Calculated properties

| Crystal | Symmetry | System | Method | Remark | Result |
|---|---|---|---|---|---|
| diamond cubic Si | Fd-3m | Zn on Si's site next to interstitial O, charge -1, spin 1/2, about Cs symmetry, nucleus: Si with 1 O at 1.63 Å, 2 Si at 2.32 Å and 1 Zn at 2.48 Å, with the most spin | HSE | - | site spin magnetisation (Voronoi-cell integration) 0.278 electrons; N_s↑ − N_s↓ in the atom's PAW sphere 0.030 electrons; N_p↑ − N_p↓ in the atom's PAW sphere 0.106 electrons; N_d↑ − N_d↓ in the atom's PAW sphere 0.003 electrons |
| 4H-SiC | P6_3mc, hexagonal | C(Si)-v(Si) pair, 4H polytype, charge -3, spin 1/2, on the hexagonal site of Si and the quasi-cubic site of Si, about Cs symmetry, nucleus: Si with 4 C at 1.87 to 1.89 Å, 4.64 Å from the atom with the most spin, mean of 2 alike | r²SCAN on HSE06 geometries | - | site spin magnetisation (Voronoi-cell integration) 0.008 electrons |
| monoclinic HfO2 | P2_1/c, monoclinic | C(O)-Si(Hf) pair, charge +3, spin 1/2, on the O site with 3 Hf at a mean 2.08 Å, about C1 symmetry, nucleus: Hf with 7 O at 2.02 to 2.32 Å, 3.35 Å from the atom with the most spin | HSE | - | site spin magnetisation (Voronoi-cell integration) 0.008 electrons; N_d↑ − N_d↓ in the atom's PAW sphere 0.006 electrons |
| β-Si3N4 | - | O(N)-P(Si) pair, charge +1, spin 1/2, on the N site with 3 Si at a mean 1.73 Å, about Cs symmetry, nucleus: Si with 4 N at 1.72 to 1.78 Å, 3.07 Å from the atom with the most spin, mean of 2 alike | PBEsol on HSE06 geometries | this charge is never the stable one | site spin magnetisation (Voronoi-cell integration) 0.009 electrons |